First-principles data

(010) ordered Sb$_2$Se$_{0.5}$Te$_{2.5}$ surface [#12], 8.5 Å slab
functional: HSE06 hybrid DFT
ionization energy: 5.1 eV

TiSn$_3$S$_7$Se [#8], nanosheet, 1 monolayer
functional: PBE+D3(BJ)
ionization energy: 6.4 eV

(11-20) MgGeN$_2$ surface [#160], 9.6 Å slab
functional: HSE06@PBE
ionization energy: 5.8 eV

(100) rutile HfO$_2$ surface, 9.6 Å slab
functional: DFT-LDA
ionization energy: 8.0 eV

(100) matlockite PbFCl surface, 4.0 Å slab
functional: DFT-LDA
ionization energy: 7.1 eV

ScCu2GaO4 [P-3m1], (11-20) surface, 6.2 Å film
functional: r2SCAN+D3(BJ)
ionization energy: 4.5 eV

(100) ordered Hf$_{0.5}$Zr$_{0.5}$O$_2$ surface [#65], 6.8 Å slab
functional: AM05
ionization energy: 7.1 eV

(100) SrAgSeF surface [#129], 8.4 Å slab
functional: DFT (PBE)
ionization energy: 3.7 eV

(11-20) PbSnSeTe surface [#160], 8.9 Å slab
functional: DFT (PBE)
ionization energy: 4.7 eV

InGaAs2 [Pmn21], (100) surface, 4.1 Å film
functional: r2SCAN meta-GGA
ionization energy: 5.6 eV

(100) HfWO$_4$ surface [#4], 9.8 Å slab
functional: LAK
ionization energy: 4.7 eV

ordered SnSe$_{1.25}$S$_{0.75}$ [#8], nanosheet, 1 monolayer
functional: PBE+D3(BJ)
remark: doubtful
ionization energy: 6.1 eV

(001) ordered Ge$_{0.4}$Si$_{0.6}$ surface [#12], 16.0 Å slab, dangling bonds saturated with H
functional: r2SCAN meta-GGA
ionization energy: 4.9 eV

ZrPI, nanosheet
functional: DFT (PBEsol)
remark: doubtful
ionization energy: 6.4 eV

(010) BaZn$_2$As$_2$ surface [#62], 4.2 Å slab
functional: DFT-LDA
ionization energy: 4.0 eV

(110) rock-salt NaH surface, 6.8 Å slab
functional: DFT (PBEsol)
ionization energy: 4.2 eV

(11-20) CaHfO$_2$F$_2$ surface [#160], 7.3 Å slab
functional: HSE06@PBE
ionization energy: 7.2 eV

(10-10) Cu$_2$InAlO$_4$ surface [#164], 10.8 Å slab
functional: PBE+U+D3(BJ)
ionization energy: 5.2 eV

(11-20) CaTlScN$_2$ surface [#160], 5.1 Å slab
functional: rev-vdW-DF2
ionization energy: 3.9 eV

Al4P3As [R3m], (11-20) surface, 9.8 Å film
functional: HSE06 hybrid DFT
ionization energy: 6.1 eV

(11-20) CuPt-ordered GaP$_{0.5}$As$_{0.5}$ surface, 4.0 Å slab
functional: DFT (PBE)
ionization energy: 5.4 eV

(100) GeSc$_2$SeTe$_3$ surface [#44], 5.7 Å slab
functional: DFT (PBEsol)
ionization energy: 4.8 eV

(100) Al$_3$As$_2$Bi surface [#119], 10.4 Å slab
functional: LAK
ionization energy: 4.7 eV

Ti2SnGeO8 [Immm], (010) surface, 9.8 Å film
functional: DFT (PBE)
ionization energy: 7.4 eV